r²SCAN+rVV10 gives a loss peak (mostly the O-H stretch of hydrogen-bonded OH bonded to two Hf) in the infrared difference spectrum (after less before, reacting groups only, field normal to the surface, 20 cm-1 line width) of the step O-H* + Si2Cl6 → O-Si(SiCl3)Cl2* + HCl (SiCl3 = trichlorosilyl) on OH-covered monoclinic HfO2(-111) (2.3 terminal OH nm⁻², 2.3 bridging OH nm⁻²) (1.3 nm² cell) (remark: such values missed their lab check in r2SCAN+rVV10; the product may have lower forms) a harmonic vibrational wavenumber ν̃ of 3110 cm-1.

r2SCAN predicts that an O atom (bonded to 1 In and 2 Ga; 3.17 Å from the defect) at interstitial H (charge +1; as a hydroxyl; nearest metals Ga at 2.4 Å, Ga at 2.5 Å, In at 3.0 Å, Ga at 3.2 Å and Ga at 3.3 Å) in a-InGaO (In:Ga = 1:2) (remark: such values missed their lab check; a learned potential made the glass; includes a lasting rearrangement of the glass) has a NQCC C_Q for ¹⁷O of 5.35 MHz and an electric field gradient asymmetry parameter of 0.35.

ωB97X-D3(BJ) predicts that the transition state of the gas-phase ligand exchange Pt(CH2CHCH2)2 + AlH3 → PtH(CH2CHCH2) + AlH2(CH2CHCH2) (singlet path, step 1 of 2) has a r_Pt–C (bond cleaved in the reaction) of 2.14 angstrom, a Pt-C Mayer bond order (bond broken by the reaction) of 1.26, a r_Al–H (bond cleaved in the reaction) of 1.82 angstrom, an Al-H Mayer bond order (bond broken by the reaction) of 0.51, a platinum–hydrogen distance for the bond that the reaction forms of 1.74 angstrom and a MBO(Pt–H) for the bond formed during the reaction of 0.46.

harmonic transition-state theory on rev-vdW-DF2 gives *HCHO → *HCO + *H on N(CH3)2*-precovered Mo(110), 4.5 N(CH3)2* nm⁻² (1.12 nm² cell) (remark: this method missed its lab check on clean surfaces' barriers; the layer rearranges into a higher form than its reference, and a lower one may exist; any barrier to entering the layer is left out) a common logarithm of the reaction probability per surface collision from the gas phase at 300 °C, layer blocking not included of 0.0.

LAK on r²SCAN geometries predicts that a Zn atom (bonded to 4 O at 1.91 to 2.07 Å) in a-GaZnO (Ga:Zn = 5:1) (defect-free, quenched sample 3) (remark: such values missed their lab check; a learned potential made the glass) has a ⁶⁷Zn quadrupole coupling constant (C_Q) of -13.7 MHz.

HSE06 gives the Pd_Al defect in wurtzite AlN (charge +1, spin 1, about C3v symmetry, nucleus: Al with 4 N at 1.87 to 1.93 Å, 3.19 Å from the atom with the most spin, mean of 3 alike) a ²⁷Al CQ of 4.27 MHz, an asymmetry parameter η of 0.76, a Voronoi spin population of the atom of 0.003 electrons, a s-orbital spin population in the atom's PAW sphere of 0.001 electrons and a net p-electron spin within the atom's projector augmented-wave sphere of 0.002 electrons.

RPBE//rev-vdW-DF2 predicts that HI(ads) → H(ads) + I(ads) over Ir(111) at 7.8 nm⁻² CO precoverage (1.03 nm² cell) (remark: the layer rearranges into a higher form than its reference, and a lower one may exist; the saddle is mainly another motion than the bond's breaking) has a reverse barrier height, Eb,rev, from products at infinite separation on the surface of 1.63 eV.

r²SCAN with a full core hole predicts that an O atom (of a hydroxyl; neighbours Ga at 1.97 Å (which has 4 O), Zn at 1.98 Å (4 O); H at 0.979 Å; 0.98 Å from the defect) at interstitial H (charge +1; as a hydroxyl; nearest metals Zn at 2.3 Å, Ga at 2.4 Å, Ga at 2.8 Å, Zn at 3.0 Å and Zn at 3.1 Å) in a-GaZnO (Ga:Zn = 1:2) (remark: such values missed their lab check; a learned potential made the glass; includes a lasting rearrangement of the glass) has an E_onset(with defect) − E_onset(without defect) for the same atom's O K-edge absorption of 1.95 eV and an E_centroid(with defect) − E_centroid(without defect) for the same atom's O K-edge absorption of 0.58 eV.

r²SCAN with HSE06 band edges gives the Ru_Mg defect in ordered Mg0.125Zn0.875Se [F-43m] (an ordered alloy) a zero-phonon line for electron capture in charge state +2 of 1.85 eV, a relaxation energy for electron capture in charge state +2 of 0.31 eV, an average phonon energy ⟨ħω⟩ for electron trapping at a defect of charge +2 of 22 meV, a lower limit of the Huang-Rhys parameter for electron capture at q = +2 of 14.3, a classical barrier for electron capture by multiphonon emission at a center of charge +2 of 1.92 eV and a PL band width W(300 K) for electron capture by the +2 state of 0.31 eV.

PBEsol predicts that Zr segregated to the coincidence interface between Mo(110) and TiN(001) (one solute atom per 0.84 nm², matched at 12:10 surface cells, rotated by 26.2°, TiN strained by -1.9% and -4.1%) (remark: not checked against measurements; an idealized interface, with no sites tried inside the TiN) has an energy change on moving the solute from a substitutional site in bulk Mo to the most stable segregation site of -0.82 eV.

r²SCAN+rVV10 predicts that the reaction H2(g) + C2H5* → H* + C2H6(g) (exchange with a surface group; the molecule's H atom bonds to the surface group's C atom, and the rest of the molecule stays on the surface) at a surface Ga atom on otherwise uncovered (11-20) surface of GaN (a neighbouring N bears H, 1.14 nm² cell) (remark: not checked against measurements) has a binding energy before reaction (negative if bound) of -0.18 eV, an energy change on going from the separated reactants to the separated products of 0.28 eV, a reaction energy at the most stable site found, from separated reactants to separated products of -0.28 eV, a reaction energy to the adsorbed product state, referenced to the separated reactants, before desorption of -0.16 eV and an energy cost of desorbing the gaseous product from the surface of 0.44 eV.

r2SCAN predicts that Ru on Si sites of the (113) twin boundary in the C54 polymorph of TiSi2 (2.79 solute atoms per nm², with a the shortest axis and c the longest) (remark: the solute changed the boundary's structure) has a shortest Ru–Si interatomic distance of 2.35 angstrom, a shortest Ru–Ti interatomic distance of 2.61 angstrom, a Bader charge of the Ru solute of -1.42 e and a grain boundary expansion relative to the clean boundary, measured along the boundary normal of -0.03 angstrom.